Simulation summary

| Formula | Symmetry | Case | Functional | Largest atomic shift in the host crystal [Å] |
|---|---|---|---|---|
| ZrBi | P213 | neutral Bi-on-Zr antisite, 32-atom cell | r2SCAN | 0.180 |
| SnCdK2S4 | C2, monoclinic | neutral K_i center, 32-atom supercell | HSE06 | 0.903 |
| PtS | P42/mmc | neutral Pt interstitial, under +1.5% of biaxial strain in the (001) plane, 32-atom cell | PBEsol | 1.215 |
| CaCu4In | F-43m | neutral N interstitial, 24-atom cell | r2SCAN | 0.478 |
| Cs2NaVI6 | P-3m1 | neutral Ar interstitial, 30-atom cell | r2SCAN | 0.337 |
| Sr3Sb2S4Te2 | R-3m, rhombohedral | neutral Te_i center, 33-atom supercell | r2SCAN+D3(BJ) | 1.093 |
| CoOsBaO6 | P312, trigonal | neutral Co_i center, 27-atom supercell | r2SCAN | 0.364 |
| InCu6Ag | P-6m2, hexagonal | neutral H_i center, 24-atom supercell | r2SCAN | 0.049 |
| ordered ZnS0.125Se0.875 | P1, triclinic | neutral Se_i center, 32-atom supercell | r2SCAN | 1.225 |
| BaHOCl | Pnma, orthorhombic | neutral H_i center, 32-atom supercell | r2SCAN | 1.647 |
| Pt3AuZn2 | P4/mmm | neutral O interstitial, 24-atom cell | r2SCAN | 0.296 |
| MnBi2Se4 | I41/amd | neutral H interstitial, 28-atom cell | PBEsol | 0.189 |
| Li3LuBr6 | C2 | neutral O interstitial, 50-atom cell | r2SCAN | 0.915 |
| HfGe4SiN8 | R3m, rhombohedral | neutral V_N center (next to 1 Si), 28-atom supercell | r2SCAN | 0.230 |
| Cs4Au3Ag | Pmm2 | neutral Au vacancy (site 3 of 3), 32-atom cell | r2SCAN | 0.139 |
| Pb2Ag5O6 | P-31m, trigonal | neutral C_i center, 26-atom supercell | r2SCAN | 1.018 |
| ordered Ge0.4Si0.6 | I-4m2, tetragonal | neutral Si_i center, 30-atom supercell | r2SCAN | 1.407 |
| GaBa2Si3 | Fmmm, orthorhombic | neutral Ga_i center, 24-atom supercell | r2SCAN | 0.314 |
| PtCuF6 | P-31c, trigonal | neutral Pt_i center, 48-atom supercell | r2SCAN | 0.284 |
| Fe2HfBa3O9 | P-3m1, trigonal | neutral O_i center, 30-atom supercell | r2SCAN | 0.679 |
| Si5C3 | I-42m, tetragonal | neutral Si_i center, 32-atom supercell | r2SCAN | 1.103 |
| Rh2CaGe2 | I4/mmm, tetragonal | neutral Ge_i center, 25-atom supercell | r2SCAN | 0.565 |
| Hf2Zr2Al3 | Cmmm | neutral C interstitial, 28-atom cell | r2SCAN | 0.315 |
| NbMo8 | I4/mmm | neutral C interstitial, 27-atom cell | r2SCAN | 0.324 |